Calculated properties

According to rev-vdW-DF2, the (100) face of Cd2ZnS2Se in I-4m2, #119 (thickness t = 4.1 Å) has a CBM depth below vacuum of 3.80 eV.
According to LDA, a two-dimensional (2D) nanosheet of GeBi2S2Te2 in R3m, #160 (1 layer thick) (remark: doubtful) has a CBM depth below vacuum of 5.52 eV.
According to PBEsol, a neutral Sb vacancy in VFeSb in F-43m (24-atom cell) has a theoretical energy separation between the highest filled and lowest empty states of 0.000 eV.
According to PBE+D3(BJ), a sheet of Sb4S3Te3 in Cm (3 layers) has an energy of cleavage of 0.41 J m-2.
According to MACE-MPA-0+D3(BJ) (machine-learned potential), ordered Ga0.5Al0.5Sb in R3m, #160 has a mean atomic volume of 28.8 Å3/atom.
At the r²SCAN0 level, Ga substituting for Al in In5AlP6 in P-4m2 (1 in 4) shows a theoretical largest spacing between adjacent energy levels near the Fermi level of 2.723 eV and a theoretical energy separation between the highest filled and lowest empty states of 2.723 eV.
At the PBE level, a neutral Pd vacancy (V(Pd)) in pyrite-type PdSe2 (24-atom host supercell, Pd-rich regime) (remark: doubtful: it includes the strain energy of another functional's geometry) shows a defect formation enthalpy ΔHf of 0.51 eV.
According to HSE06, a neutral As-on-Ga antisite (As(Ga)) in ordered In0.5Ga0.5As in P3m1, #156 (36 atoms/cell) has a largest local magnetic moment (spin contribution) of 0.001 μ_B.
At the PBEsol level, a Pt substitutional on Ni (Pt(Ni)) in PdNiGeSi in Pmc21, #26 (on 1 of 8 sublattice sites) shows an a-axis length of 3.428 Å, a lattice constant b of 5.948 Å, a c lattice constant of 5.499 Å, a doped-site bond distance d_avg, averaged over the 6 nearest neighbours of 2.490 Å and a relative change in volume per atom of 1.592 %.
At the PBEsol level, ordered PtGe0.25Si0.75 in Pm, #6 shows an electronic DOS in a window of about ±0.4 eV centered on the Fermi energy of 0.262 states/eV per atom.
At the LDA level, the (010) face of ordered In0.2Ga0.8As0.6Sb0.4 in Cm, #8 (thickness t = 8.4 Å) (remark: doubtful: it includes the strain energy of another functional's geometry) shows a γ_surf of 0.66 J m-2.
At the PBE level, 3R-WS2 in R3m, #160 shows a theoretical Eg of 0.90 eV. In the lab, it shows an optical gap of 2.07 eV (3R).